GGA-PBE run on TaIrO₄ in No. 31, titanium incorporated on the tantalum sublattice, 1 in 4 (remark: doubtful: it includes the strain energy of another functional's geometry) finished: ΔE_sub = -1.42 eV
GGA-PBE run on Li₄C₂S₅O in No. 1 (remark: doubtful: it includes the strain energy of another functional's geometry) finished: mixing enthalpy with respect to C2/c Li₂CO₃ and C2/c Li₂CS₃ = 12.51 meV per atom
GGA-PBEsol run on GeSi₅ in No. 156, (112̄0) face, 5.8 Å film, hydrogen-capped finished: E_vac − E_CBM = 3.39 eV
HSE06@PBE run on ordered Na₁.₅Li₁.₅Sb in No. 156, (112̄0) face, 7.6 Å film finished: calculated direct gap E_g,dir = 1.234 eV
GGA-PBE run on In3GaAs2Sb2 in P-4m2, neutral In vacancy (next to 4 As), 32-atom cell finished: average displacement of first-nearest-neighbor atoms away from the defect site = -0.303 angstrom, maximum host-atom displacement = 0.313 angstrom
LAK run on Ta2WMoP4 in Cm finished: near-Fermi-level density of states (DOS, window half-width ≈ 0.4 eV) = 0.392 states/eV per atom
PBE+D3(BJ) run on beta-Si₃N₄, (0001) face, 7.3 Å film finished: ionisation energy = 5.98 eV
PBEsol+U run on HfVO4 in P21 finished: net magnetization = 0.17 μB/atom
vdW-DF-cx run on WCo2 in Fd-3m finished: near-Fermi-level density of states (DOS, window half-width ≈ 0.4 eV) = 1.577 states/eV per atom, highest spin magnetic moment among all atomic sites = 0.001 μB
r²SCAN run on LiInSe₂ in No. 33 finished: formation energy per atom = -1.06 eV atom⁻¹
revTPSS run on Nb₃CN₂ in No. 187, tungsten incorporated on the niobium sublattice (next to 3 C and 3 N), 1 in 12 finished: near-Fermi-level density of states (DOS, window half-width ≈ 0.4 eV) = 0.337 states/eV per atom
GGA-PBE run on ordered AlP₀.₅As₀.₅ in No. 160, (112̄0) face, 4.0 Å film finished: surface energy γ = 0.62 J m⁻²